LDA on r2SCAN+rVV10 geometries gives an unsupported (101) nanosheet comprising 8 cationic layers of orthorhombic Pca21-Hf0.5Zr0.5O2 (polarization along c, Hf and Zr on alternating planes, (1×2) surface cell of 74 Å² with 1 OH⁻ bound to the positive side and 1 H⁺ to the negative side) (remark: not checked against measurements) an E(parent bulk) − E(monoclinic P21/c bulk) of 43.3 meV per cation. r2SCAN on r2SCAN+rVV10 geometries gives a free-standing (101) film of 8 cation layers cut from polar orthorhombic (Pca21) HfO2 (polar axis c, with 1 × (O replaced by 2 F) on each face per 36 Å² cell) (remark: not checked against measurements) an E(parent bulk) − E(monoclinic P21/c bulk) of 61.7 meV per cation. HSE06 on r2SCAN+rVV10 geometries predicts that an unsupported (001) nanosheet comprising 3 cationic layers of orthorhombic Pca21-ZrO2 (polar axis [001], no adsorbates, faces labeled by the initial (as-cut) polarization direction) (remark: not checked against measurements) has an E(parent bulk) − E(monoclinic P21/c bulk) of 62.7 meV per cation.